With hybrid DFT (HSE06), we obtain for Ag2Ga2GeO6 in C2/m an average distance between Ga and its 6 nearest neighbours of 1.994 Å. Calculations on Al2Zn5S8 in I-4m2, No. 119 with DFT (PBEsol) yield a static relative permittivity of 8.9.